Computed values

- amorphous SiO2 bearing 4.1 OH groups per square nanometer, O atom (bonded to C and Ti; one of 3 alike) of intact adsorbed Ti(OMe)4, coverage 0.69 per nm²: HSE06 ΔSCF on r2SCAN+rVV10 geometries (remark: its lab check passed, but had no case like this; one small patch, and a learned potential made the glass; the surface is metastable, as it has a lower form) core-level O 1s binding energy (from the vacuum level of the adsorbate-free surface, calibrated to one measured line) 537.17 eV, core-level O 1s binding-energy shift (relative to the substrate's own line) -1.00 eV